Computed values

* RbLi2AcSb2 in P-3m1: r2SCAN+rVV10 distance to the next valence band 0.00 eV
* Ga$_2$S$_4$Te in I4/m: r2SCAN+rVV10 distance to the next valence band 1.10 eV
* AtClGa in C2/m: r2SCAN+rVV10 distance to the next valence band 0.83 eV
* Br$_6$KSmSr in P$\bar{3}$1c: r2SCAN+rVV10 distance to the next valence band 0.01 eV
* Cd3BeSe4 in P-43m: r2SCAN+rVV10 distance to the next valence band 0.00 eV
* C$_8$H$_6$MoO$_3$ in P2$_1$/c: r2SCAN+rVV10 distance to the next valence band 0.00 eV
* F$_4$PbSr in P4/mmm: r2SCAN distance to the next valence band 1.58 eV
* FGaO$_4$S in C2/c: r2SCAN distance to the next valence band 0.19 eV
* GeIn$_2$N$_4$Zn in I$\bar{4}$2m: r2SCAN distance to the next valence band 0.00 eV
* α-trizinc diphosphate: r2SCAN distance to the next valence band 0.00 eV
* MgOsO4 in Cmmm: r2SCAN distance to the next valence band 1.72 eV
* Br$_{14}$FeZr$_6$ in Cmce: r2SCAN+rVV10 distance to the next valence band 0.00 eV
* CN$_5$O$_2$Rb in Cc: r2SCAN distance to the next valence band 0.00 eV
* CuLiSe in Pnma: r2SCAN distance to the next valence band 0.08 eV
* DyI$_6$Na$_3$ in C2: r2SCAN+rVV10 distance to the next valence band 0.00 eV
* B$_2$CeCs$_2$O$_6$ in R$\bar{3}$m: r2SCAN distance to the next valence band 0.41 eV
* AtK$_2$O$_6$Rb$_3$ in C2/m: r2SCAN distance to the next valence band 0.00 eV
* strontium dioxide in Pnma: r2SCAN distance to the next valence band 0.00 eV
* CuP3O8 in C2/m: r2SCAN distance to the next valence band 0.05 eV
* B$_2$CaO$_6$Sn in R$\bar{3}$: r2SCAN distance to the next valence band 0.02 eV
* CaI$_3$Li in P2$_1$/m: r2SCAN+rVV10 distance to the next valence band 0.08 eV
* LaSe$_4$Tl$_2$Y in P2/m: r2SCAN+rVV10 distance to the next valence band 0.74 eV
* CsCuKSb in Cmcm: r2SCAN+rVV10 distance to the next valence band 0.75 eV
* C18H18N4O6 in P1: r2SCAN+rVV10 distance to the next valence band 0.51 eV
* N$_2$Sr$_4$Te in Cmcm: r2SCAN+rVV10 distance to the next valence band 0.00 eV
* Al$_2$BiTe$_4$ in P4/nnc: r2SCAN+rVV10 distance to the next valence band 0.00 eV
* CsAg2PS4 in I222: r2SCAN+rVV10 distance to the next valence band 0.87 eV
* C$_{20}$H$_{18}$N$_4$O$_4$ in P$\bar{1}$: r2SCAN+rVV10 distance to the next valence band 0.21 eV
* calcium metastannate in C2/c: r2SCAN distance to the next valence band 0.03 eV
* C$_{10}$H$_5$F$_3$N$_4$S in P$\bar{1}$: r2SCAN+rVV10 distance to the next valence band 0.24 eV
* C$_{11}$H$_7$ClO$_3$ in P$\bar{1}$: r2SCAN+rVV10 distance to the next valence band 0.27 eV
* Mg(NH3)2Cl2 in Imma: r2SCAN+rVV10 distance to the next valence band 0.35 eV